tetragonal TaZrC2 in P4/mmm, #123, (110)-oriented surface, d_slab = 4.6 Å by GGA-PBEsol → work function 3.03 eV
cubic NbTiSr2O6 in Fm-3m, #225, neutral Va(O), supercell of 30 atoms by optB88-vdW → density of electronic states g(E) within roughly 0.4 eV on either side of the Fermi level 0.301 states/eV per atom